amorphous In-Ga-Zn oxide (In:Ga:Zn = 3:1:2), In atom (with a share of the trapped electrons; neighbours O at 2.14, 2.15, 2.19, 2.25 and 2.41 Å; nearest metal In at 2.85 Å; 1.7 Å from the defect) at an O vacancy (charge 0; the missing O was bonded to 2 In, 1 Ga and 1 Zn; nearest metals In at 1.5 Å, In at 1.7 Å, Ga at 2.3 Å, Zn at 2.9 Å and Ga at 3.4 Å) by HSE06 on r²SCAN geometries (remark: such values missed their lab check, which had only other elements; a learned potential made the glass; includes a lasting rearrangement of the glass) → C_Q (e²qQ/h) of ¹¹⁵In -128 MHz, electric-field-gradient (EFG) asymmetry η 0.71
low-density amorphous InGaZnO₄ (4.75 g/cm³), In atom (bonded to 5 O; 4.00 Å from the defect) at interstitial H (charge -1; as a hydroxyl; nearest metals Zn at 2.4 Å, In at 2.6 Å, In at 2.6 Å, In at 2.9 Å and Zn at 3.2 Å) by LAK on r²SCAN geometries (remark: such values missed their lab check, which had only other elements; a learned potential made the glass; it may ionize in a larger cell; metals trap two of the electrons, and in HSE06 such forms are almost never as stable as charge +1) → C_Q (e²qQ/h) of ¹¹⁵In 149 MHz
amorphous 2:1:1 indium-gallium-zinc oxide, In atom (bonded to 6 O at 2.13 to 2.33 Å), quenched sample no. 5, free of defects by LAK on r²SCAN geometries (remark: such values missed their lab check, which had only other elements; a learned potential made the glass) → C_Q (e²qQ/h) of ¹¹⁵In -133 MHz
amorphous 4:2:3 indium-gallium-zinc oxide, In atom (bonded to 5 O at 2.09 to 2.18 Å), quenched sample no. 3, free of defects by HSE06 on r²SCAN geometries (remark: such values missed their lab check, which had only other elements; a learned potential made the glass) → C_Q (e²qQ/h) of ¹¹⁵In 239 MHz
amorphous 2:2:1 indium-gallium-zinc oxide, In atom (bonded to 5 O at 2.09 to 2.27 Å) (the lower in coupling of 2 such), quenched sample no. 7, free of defects by DFT-r2SCAN (remark: such values missed their lab check, which had only other elements; a learned potential made the glass) → C_Q (e²qQ/h) of ¹¹⁵In -151 MHz, electric-field-gradient (EFG) asymmetry η 0.84
amorphous In2O3, In atom (bonded to 5 O; 3.03 Å from the defect) at interstitial H (charge +1; as a hydroxyl; nearest metals In at 2.5 Å, In at 2.6 Å, In at 2.7 Å, In at 2.8 Å and In at 3.0 Å) by LAK on r²SCAN geometries (remark: such values missed their lab check, which had only other elements; a learned potential made the glass) → C_Q (e²qQ/h) of ¹¹⁵In -230 MHz
amorphous 2:1:2 indium-gallium-zinc oxide, In atom (bonded to 4 O; 3.45 Å from the defect) at an O vacancy holding one H (charge -1; as H on metal; the missing O was bonded to 1 In, 1 Ga and 1 Zn; nearest metals Ga at 1.9 Å, Zn at 1.9 Å, In at 2.2 Å, In at 3.5 Å and Ga at 3.5 Å) by HSE06 on r²SCAN geometries (remark: such values missed their lab check, which had only other elements; a learned potential made the glass; it may ionize in a larger cell; metals trap two of the electrons, and in HSE06 such forms are almost never as stable as charge +1) → C_Q (e²qQ/h) of ¹¹⁵In 345 MHz
amorphous InGaO_x (In/Ga = 3/1), In atom (bonded to 6 O at 2.12 to 2.23 Å), quenched sample no. 1, free of defects by DFT-r2SCAN (remark: such values missed their lab check, which had only other elements; a learned potential made the glass) → C_Q (e²qQ/h) of ¹¹⁵In -31 MHz, electric-field-gradient (EFG) asymmetry η 0.29
amorphous 1:3:6 indium-gallium-zinc oxide, In atom (bonded to 5 O; 3.66 Å from the defect) at an O vacancy (charge 0; the missing O was bonded to 1 Ga and 2 Zn; nearest metals Zn at 1.6 Å, Ga at 1.6 Å, Zn at 2.2 Å, Zn at 2.6 Å and Ga at 3.3 Å) by DFT-r2SCAN (remark: such values missed their lab check, which had only other elements; a learned potential made the glass; the sign means little, as η is near 1) → C_Q (e²qQ/h) of ¹¹⁵In 154 MHz, electric-field-gradient (EFG) asymmetry η 0.99
amorphous 10:1:1 indium-gallium-zinc oxide, In atom (bonded to 6 O; 3.55 Å from the defect) at interstitial H (charge -1; as H on metal; nearest metals In at 1.8 Å, In at 1.8 Å, In at 3.2 Å, In at 3.3 Å and In at 3.5 Å) by DFT-r2SCAN (remark: such values missed their lab check, which had only other elements; a learned potential made the glass; usually not the lowest form at this charge; includes a lasting rearrangement of the glass) → C_Q (e²qQ/h) of ¹¹⁵In 127 MHz, electric-field-gradient (EFG) asymmetry η 0.53
amorphous In-Ga-Zn oxide (In:Ga:Zn = 5:1:3), In atom (bonded to 5 O at 2.03 to 2.22 Å), defect-free, quenched sample 2 by DFT-r2SCAN (remark: such values missed their lab check, which had only other elements; a learned potential made the glass) → C_Q (e²qQ/h) of ¹¹⁵In -214 MHz, electric-field-gradient (EFG) asymmetry η 0.63
amorphous 1:1:4 indium-gallium-zinc oxide, In atom (bonded to 5 O and 1 H; to 5 O without the defect; 1.91 Å from the defect) at interstitial H (charge -1; as H on metal; nearest metals Zn at 1.7 Å, In at 1.9 Å, Zn at 2.5 Å, In at 2.9 Å and Zn at 3.2 Å) by HSE06 on r²SCAN geometries (remark: such values missed their lab check, which had only other elements; a learned potential made the glass; usually not the lowest form at this charge) → C_Q (e²qQ/h) of ¹¹⁵In 162 MHz